When HfNbC (space group Fmmm) is calculated with HSE06 hybrid DFT, the density of states within about 0.2 eV of the Fermi level is 0.383 states/eV per atom.
When the potassium calcium antimonide KCaSb (space group P4/nmm) is calculated with DFT (PBEsol), the static dielectric constant is 13.7.
We ran DFT (PBEsol) on Sc₂PBi (space group P6₃/mmc) (1 GPa) and found that its lowest optical phonon at the zone centre (negative if imaginary) is 52.59 cm⁻¹.
We ran r2SCAN meta-GGA on yttrium fluorosulfide (YSF) (space group Pnma) (ε_biax = -3% in the (001) plane, all other strains zero) and found that its mean distance to the nearest neighbour is 2.390 Å, its shortest distance from S to its first shell of neighbours is 2.685 Å and its longest distance from S to its first shell of neighbours is 3.053 Å.